Simulation summary

compound & system & functional & mean bond length from Ta to the ligand's carboxyl O [Å] & mean bond length from Ta to the ligand's amine N [Å] & mean bond length from Ta to hydroxide [Å] & mean bond length from Ta to water [Å] & number of hydrogen bonds donated to the outer waters & number of hydrogen bonds accepted from the outer waters \\
\hline
uncharged aqueous species [Ta(C$_{6}$H$_{6}$NO$_{6}$)(OH)$_{2}$(H$_{2}$O)] & pentagonal bipyramidal, singlet, ligand bound by 1 amine N and 3 carboxyl O; ligand, in any protonation state: nitrilotriacetate & B3LYP-D4/C-PCM with 12 explicit outer waters & 2.104 & 2.433 & 1.909 & 2.135 & 4 & 7 \\